DFT results

## SrPdIrGe$_{2}$ (strontium palladium iridium germanide) [I$\bar{4}$m2, no. 119]
r2SCAN-L results
density of states within about 0.2 eV of the Fermi level: 0.578 states/eV per atom

## Sb$_{2}$Se [P4/nmm, no. 129]
rev-vdW-DF2 results
density of states within about 0.2 eV of the Fermi level: 0.520 states/eV per atom

## NbNiSi$_{2}$ (niobium nickel silicide) [P4/nmm, no. 129]
LDA (VWN) results
density of states within about 0.2 eV of the Fermi level: 0.728 states/eV per atom
largest spin moment on one atom: 0.000 μB

## MgPt2Al [I4/mmm]
r2SCAN results
density of states within about 0.2 eV of the Fermi level: 0.234 states/eV per atom
mean Fermi velocity: 10.18 10⁵ m/s
Drude plasma energy (mean over directions): 7.203 eV
Drude plasma energy (in the basal plane): 5.788 eV
Drude plasma energy (along c): 9.414 eV
resistivity times mean free path, ρλ (mean over directions): 11.74 10⁻¹⁶ Ω m²

## HfTiSe$_{2}$Te$_{2}$ [P$\bar{3}$m1, no. 164], uniaxially strained by +1% along [11$\bar{2}$0]
HSE06+D3(BJ) results
density of states within about 0.2 eV of the Fermi level: 0.286 states/eV per atom
energy relative to the unstrained cell: 0.807 meV/atom
uniaxial stress, positive in tension: 1.082 GPa

## Y-Au-In compound YAu$_{2}$In [Fm$\bar{3}$m, no. 225], lattice fixed to that of ZrAu$_{2}$In
SCAN results
density of states within about 0.2 eV of the Fermi level: 0.366 states/eV per atom

## trigonal BaSi$_{2}$, -2.4% [11$\bar{2}$0] uniaxial strain, lateral dimensions fixed
r2SCAN results
density of states within about 0.2 eV of the Fermi level: 0.290 states/eV per atom
mean Fermi velocity: 5.792 10⁵ m/s
Drude plasma energy (mean over directions): 3.510 eV
resistivity times mean free path, ρλ (mean over directions): 27.23 10⁻¹⁶ Ω m²
energy relative to the unstrained cell: 5.782 meV/atom
uniaxial stress, positive in tension: -3.192 GPa

## As$_{3}$AlN$_{3}$P [P3m1, no. 156]
HISS+SOC results
density of states within about 0.2 eV of the Fermi level: 0.180 states/eV per atom

## In-Zn compound InZn$_{2}$ [R$\bar{3}$m, no. 166]
HSE06 results
density of states within about 0.2 eV of the Fermi level: 0.329 states/eV per atom
mean Fermi velocity: 12.49 10⁵ m/s

## Ta3Zr2CN4 [P3m1], on the lattice of Ta3Nb2CN4
PBEsol results
density of states within about 0.2 eV of the Fermi level: 0.473 states/eV per atom

## Sc-La-Zn-In compound ScLaZnIn [F$\bar{4}$3m, no. 216]
PBEsol results
density of states within about 0.2 eV of the Fermi level: 0.908 states/eV per atom
mean Fermi velocity: 2.728 10⁵ m/s
shear modulus (Hill average): 29.25 GPa
Young's modulus (Hill average): 76.10 GPa
elastic constant C11: 83.50 GPa
elastic constant C12: 53.76 GPa

## Sn$_{3}$S$_{2}$Se$_{2}$Te$_{2}$ [P3m1, no. 156]
HISS results
density of states within about 0.2 eV of the Fermi level: 0.112 states/eV per atom

## W-Pt-Pd compound W$_{2}$PtPd$_{3}$ [Pmm2, no. 25]
r2SCAN+SOC results
density of states within about 0.2 eV of the Fermi level: 0.515 states/eV per atom

## Mg$_{3}$Y$_{3}$IrSi$_{2}$ (magnesium yttrium iridium silicide) [P$\bar{6}$2m, no. 189]
SCAN results
density of states within about 0.2 eV of the Fermi level: 0.458 states/eV per atom

## Ta$_{2}$VSi$_{2}$Ge [Cmmm, no. 65]
optPBE-vdW results
density of states within about 0.2 eV of the Fermi level: 0.562 states/eV per atom

## Zn-Cd compound ZnCd$_{2}$ [Fm$\bar{3}$m, no. 225]
r2SCAN results
remark: doubtful
density of states within about 0.2 eV of the Fermi level: 0.337 states/eV per atom
mean Fermi velocity: 13.35 10⁵ m/s